* Ag2ZnCl4 [No. 227]: PBEsol, fully quasi-harmonic average linear CTE at 300 K from full quasi-harmonic PBEsol calculations 15.1 ×10⁻⁶ K⁻¹